Task: estimate the rev-vdW-DF2 result for the reaction CH3NC(CH3)N* → CH3CNCH3* + N* on Sc/Si-terminated ScSi(010) (axes c < a < b) (remark: not checked against measurements; the program warned about an electronic state).
Answer: reaction energy (each species adsorbed separately) 0.62 eV

Task: estimate the r2SCAN+rVV10 result for Al/Mo co-substituted anatase TiO<sub>2</sub> with 2 Al and 1 Mo on the Ti sublattice per 8 f.u. (most stable configuration found, fully relaxed cell) (remark: this method missed its lab check; these methods wrongly put other TiO2 phases below rutile).
Answer: energy relative to the rutile phase 15.8 meV per formula unit

Task: estimate the HSE06 on r2SCAN geometries result for an O atom (bonded to 2 In, 1 Ga and 1 Zn at 1.95 to 2.27 Å) in glassy InGaZnO<sub>4</sub> (sample 6, generated by quenching, no defect introduced) (remark: such values missed their lab check; a learned potential made the glass).
Answer: quadrupole coupling C_Q of ¹⁷O 1.63 MHz

Q: What does RPBE give for isolated W(ads) on biaxially strained Mo(110) (ε = −1.5%, compressive) (remark: the same calculation in r2SCAN+rVV10 missed its lab check on metal adatoms)?
A: The adsorption energy from the free atom (negative if bound) is -6.020 eV.

Task: estimate the B3LYP-D4/C-PCM result for the first transition state in the aqueous cleavage of the Si-Si bond of Si(GeH3)(SiH3)(OH)-SiH3 (a cluster model of SiGe) by OH⁻ (3 further explicit waters, etchant at 1 mol/L, associative path; at this point: Si-O forms).
Answer: Si-Si distance (bond to the leaving group) 2.343 Å, magnitude of the imaginary frequency 112 cm-1, Si-O distance (forming bond) 2.419 Å and angle between the forming bond and the bond to the leaving group 80 degrees

Task: estimate the PBE0-D3(BJ)//ωB97X-D3(BJ) result for AcOH → OAc + H (gas phase) (parent molecule: acetic acid) (remark: not checked against measurements).
Answer: bond dissociation energy at 0 K 4.42 eV

Q: What does transition-state theory on rev-vdW-DF2//r2SCAN+rVV10 give for RuO4 adsorbed on a full inhibitor layer of butanoic acid (bound by nPrCOOH + NH2* → C4H7O2* + NH3; 4.3 per nm²) on NH<sub>2</sub>/NH-terminated amorphous Si<sub>3</sub>N<sub>4</sub> (4.3 NH<sub>2</sub>/nm², 4.3 NH/nm²) (1.16 nm² supercell) (remark: not checked against measurements; one patch of a glass that a learned potential made; the slab has a lower form; with estimated vibrations)?
A: The Arrhenius activation energy of molecular desorption (250 °C) is 0.34 eV, the log10 of the rate constant of molecular desorption in s⁻¹ (150 °C) is 11.4, the log10 of the rate constant of molecular desorption in s⁻¹ (250 °C) is 12.2 and the log10 of the rate constant of molecular desorption in s⁻¹ (350 °C) is 12.7.

Task: estimate the rev-vdW-DF2 result for Bi_5 on Si(100)-(2×1) fully terminated by H at one H per dimer atom (before reaction with the surface) (remark: the same calculation in r2SCAN+rVV10 missed its lab check; the flat form isn't level).
Answer: energy of the heaped or upright form less the flat-lying form -0.96 eV

Task: estimate the r2SCAN+rVV10//rev-vdW-DF2 result for the reaction CH2NH2* → CHNH2* + H* on Si-terminated HfSi(210) (axes b < c < a) (remark: not checked against measurements).
Answer: reaction energy (each species adsorbed separately) -0.24 eV

Q: What does LAK on r2SCAN geometries give for an O atom (bonded to 1 In, 1 Ga and 2 Zn; 3.06 Å from the defect) at interstitial H (charge -1; as H on metal; nearest metals In at 1.8 Å, In at 2.0 Å, In at 2.9 Å, Zn at 3.0 Å and Zn at 3.0 Å) in amorphous In-Ga-Zn oxide (In:Ga:Zn = 1:1:2) (remark: such values missed their lab check; a learned potential made the glass; usually not the lowest form at this charge; includes a lasting rearrangement of the glass)?
A: The quadrupole coupling C_Q of ¹⁷O is -2.00 MHz.

Q: What does ωB97M-V//ωB97X-D3(BJ) give for the gas-phase ion-pair formation e⁻ + W(OH)3 → W(OH)2⁺ + OH⁻ + e⁻ (remark: not checked against measurements; a ground state's spin is unsure)?
A: The thermochemical threshold energy at 0 K is 9.60 eV.

Task: estimate the RPBE//r2SCAN+rVV10 result for the etch step *PtBr + *Br → PtBr2(g) (the Pt is an adatom, and takes Br from the terrace) on Pt(111) bearing 3.7 terrace Br per nm² (1.07 nm² surface cell) (remark: not checked against measurements; its electronic state is in doubt; other bonds change too; the open-shell product is less sure; the saddle may be that of another motion).
Answer: overall barrier (largest rise from any state to a later one, desorption included) 1.67 eV

Task: estimate the CCSD(T)//ωB97X-D3(BJ) result for the gas-phase dissociative electron attachment e⁻ + SiMe2Br2 → SiMe2Br + Br⁻ (remark: not checked against measurements).
Answer: thermochemical threshold energy at 0 K 0.87 eV

Task: estimate the CCSD(T)//ωB97X-D3(BJ) result for the gas-phase ligand-exchange reaction SiF<sub>4</sub> + SiH<sub>2</sub>Cl<sub>2</sub> → SiClF<sub>3</sub> + SiH<sub>2</sub>ClF (remark: not checked against measurements).
Answer: reaction enthalpy at 298 K 12.6 kJ/mol

Q: What does HSE06-D3(BJ)//r2SCAN+rVV10 give for the reaction O-H* + O-ZnMe* → (O)2Zn* + CH4 (later ligand exchange; following O-H* + ZnMe2 → O-ZnMe* + CH4; the grafted Zn is bonded to one O of the surface) on amorphous SiO<sub>2</sub> with 4.1 OH/nm² (1.45 nm² surface cell) (remark: not checked against measurements; one patch of a glass that a learned potential made)?
A: The reaction energy (to the separated products, at the best site found) is 0.14 eV.

Task: estimate the PBEsol on r2SCAN geometries result for one impact of a neutral 25 eV Ar atom on chlorinated monoclinic HfO2(-111), with 2.3 terminal Cl and 6.9 bridging Cl per nm² (incident along the normal, aimed at a point 0.1 Å from the highest atom, which is Cl, on a line that passes 0.07 Å from Cl 2.1 Å above the top and 0.70 Å from Hf 0.2 Å below the top, slab at 0 K) (remark: not checked against measurements; one trajectory, not a mean).
Answer: lasting energy change (of the relaxed slab and whatever left it, at rest, over the untouched slab and the free projectile) 1.57 eV

Q: What does r2SCAN+rVV10 give for a 180° wall with an (010) wall plane in the polar o-phase (Pca2_1) of Hf<sub>0.625</sub>Zr<sub>0.375</sub>O<sub>2</sub> (tetragonal mode unchanged in sign across the wall, no offset between polar layers, one random occupation of a 216-site cell)?
A: The mean bond length of Hf (inside a domain) is 2.145 Å, the mean bond length of Zr (inside a domain) is 2.158 Å, the mean bond length of Hf (at the wall) is 2.161 Å and the mean bond length of Zr (at the wall) is 2.177 Å.

Q: What does r2SCAN meta-GGA give for platinum replacing zinc (PtZn) in wurtzite ZnO (#186) (remark: this charge state isn't settled)?
A: The Bader charge of the Pt atom (defect charge +2) is 1.41 e and the Bader charge of the Pt atom (defect charge +1) is 1.14 e.

Q: What does r2SCAN+rVV10 give for the reaction BH3(g) → BH2* + H* (dissociative adsorption) at the two atoms of one dimer (bare Ge and bare Ge) on clean Si(001)-2×1 (2.36 nm² cell)?
A: The zero-point correction to the activation barrier (from the adsorbed state) is -0.05 eV, the zero-point correction to the transition-state energy (relative to the separated reactants) is 0.04 eV, the zero-point correction to the adsorption energy before reaction is 0.09 eV and the zero-point correction to the reaction energy (from the separated reactants to the product) is 0.07 eV.

Q: What does r2SCAN meta-GGA give for an In atom (neighbours O at 2.07, 2.08, 2.12, 2.14 and 2.18 Å; nearest metal Zn at 2.87 Å; 5.19 Å from the defect) at an O vacancy holding one H (charge 0; as H on metal; the missing O was bonded to 1 In and 2 Ga; nearest metals Ga at 1.9 Å, In at 2.6 Å, Ga at 2.7 Å, In at 3.0 Å and In at 3.6 Å) in amorphous InGaZnO_x (In/Ga/Zn molar ratio 1/2/1) (remark: a learned potential made the glass; this form is never the stable one in HSE06)?
A: The net s spin on the atom (in its PAW sphere) is 0.001 electrons, the net p spin on the atom (in its PAW sphere) is 0.002 electrons and the net d spin on the atom (in its PAW sphere) is 0.003 electrons.

Task: estimate the r2SCAN meta-GGA result for Ta<sub>2</sub>Se<sub>3</sub> (#11) (r²SCAN meta-GGA geometry, axes labelled c, a, b from longest to shortest).
Answer: product ρλ of resistivity and mean free path (constant mean free path, from the conductivity's mean over directions) 38.0 ×10⁻¹⁶ Ω m²

Task: estimate the HSE06 hybrid DFT result for the gallium self-interstitial (Ga<sub>i</sub>) in wurtzite GaN (most favourable atomic arrangement for each defect charge) (remark: not checked against measurements).
Answer: relaxation volume (charge +1, Fermi level at the valence band top) 19.6 Å³, relaxation volume (charge +1, Fermi level at the conduction band bottom) 25.7 Å³, slope of the formation energy with tensile biaxial strain in the (001) plane (charge +1, Fermi level at the valence band top) -179 meV/%, slope of the formation energy with tensile strain under uniaxial stress along [100] (charge +1, Fermi level at the valence band top, minimum over orientations) -109 meV/% and slope of the formation energy with tensile strain under uniaxial stress along [100] (charge +1, Fermi level at the valence band top, maximum over orientations) -36 meV/%

Task: estimate the ωB97M-V//ωB97X-D3(BJ) result for dissociative attachment of a free electron to an isolated CaS molecule producing Ca and S⁻ (remark: not checked against measurements).
Answer: thermochemical threshold energy at 0 K 1.15 eV

Task: estimate the PBE0-D3(BJ)//ωB97X-D3(BJ) result for gaseous MoH4 (name: molybdenum tetrahydride) (remark: the singlet is spin-contaminated, so the true gap is probably about twice this).
Answer: electronic energy of the singlet relative to the triplet 0.49 eV